Simulation summary

formula  space group  case  method  isotropic ¹⁷O hyperfine constant A_iso [MHz]  electron–nuclear dipolar coupling constant T for ¹⁷O (A∥ = A_iso + 2T) [MHz]  ¹⁷O quadrupole coupling constant [MHz]  ∫(ρ↑ − ρ↓) dV over the atom's Voronoi cell [electrons]
HfSiO4 (hafnium silicate)  #141  (B_Si + N_O) complex, charge +3, spin 1/2, about C1 symmetry, nucleus: O with 1 N at 1.17 Å and 2 Hf at 2.43 to 2.59 Å, 1.17 Å from the atom with the most spin  DD-PBE0 on HSE06 geometries  -12.2  -45.4  7.57  0.222